First-principles data

crystal; symmetry; system; theory; result
Ba2LaTaO6; R-3; -; GGA-PBEsol; "lowest optical phonon at the zone centre (negative if imaginary) 31.54 cm⁻¹; mean electronic relative permittivity 4.734; long-wavelength refractive index (mean over directions) 2.176; birefringence (extraordinary less ordinary index) -0.032"
Ga₂BP₃; Cmc2₁, no. 36; -1.5% [010] uniaxial strain; PET-OMAD-S (machine-learned potential); volume 16.6 Å³/atom